formula & space group & system & method & result & experimental value \\
\hline
MgAgAs-type hafnium nickel tin & - & - & GW (G₀W₀@PBE) & calculated band gap 0.94 eV & band gap = 0.22 eV (half-Heusler, approximate, undoped) \\
AlB2-type titanium diboride & P6/mmm, hexagonal & (0001) in-plane biaxial strain of +1% & DFT-r2SCAN & density of states within about 0.2 eV of the Fermi level 0.128 states/eV per atom; Drude plasma energy (mean over directions) 3.549 eV; Drude plasma energy (along c) 3.323 eV; resistivity times mean free path, ρλ (mean over directions) 23.89 10⁻¹⁶ Ω m²; resistivity times mean free path, ρλ (in the basal plane) 22.05 10⁻¹⁶ Ω m²; resistivity times mean free path, ρλ (along c) 28.69 10⁻¹⁶ Ω m² & - \\